DFT results

| compound | case | theory | remark | decadic logarithm of the uptake rate ratio r(Ru(0001))/r(SiOCH) at 150 °C | decadic logarithm of the uptake rate ratio r(Ru(0001))/r(SiOCH) at 250 °C | decadic logarithm of the uptake rate ratio r(Ru(0001))/r(SiOCH) at 350 °C |
|---|---|---|---|---|---|---|
| uncovered Ru(0001) compared with a SiOCH surrogate, methylated amorphous SiO₂ carrying 2.8 Si-bound CH₃ and 1.4 OH per nm² | initial uptake of dicarbonyl(cyclopentadienyl)(ethyl)ruthenium after the inhibitor bis(dimethylamino)dimethylsilane (100 Pa; a layer with a one-molecule gap in each cell wherever it stays, which leaves SiOCH with none), precursor pressure of 10 Pa | transition-state theory on r2SCAN+rVV10 (no better than guessing on published processes) | this method missed its lab check on sticking probabilities; first steps on ideal surfaces, not a film's selectivity; one patch of a glass that a learned potential made; the slab may have a lower form; this approach missed its lab check on selectivity; uptake on Ru(0001) may be too high | 15.0 | 12.3 | 10.4 |